Calculated properties

When the (112̄1) face of hexagonal YRu₃Si₂ (yttrium ruthenium silicide) in P6/mmm, hexagonal (a half layer of Ru termination above YRu₂Si₂) is calculated with DFT (r2SCAN), the outward displacement of the outermost Ru atoms relative to the slab centre is -0.47 angstrom.